Computed values

Formula  Symmetry  Method  Bulk modulus B0 [GPa]
intermetallic LaRh2Pt3  Cmmm, no. 65  PBEsol  201
Sc4Al3InO12  P-1  PBEsol  199
ZrNiGeSi  Pmn21  PBEsol  136
intermetallic CrSn4  Im-3m, no. 229  MACE-MPA-0 (machine-learned potential)  48
YSbS3  P2_1/m, no. 11  PET-OMAD-S (machine-learned potential)  62
ordered K0.2Na0.8I  R-3m, no. 166  PBEsol  16
intermetallic MgPd2Ag3  P6/mmm, no. 191  HSEsol  105
titanium tin sulfide TiSnS4  P222_1, no. 17  PBEsol  14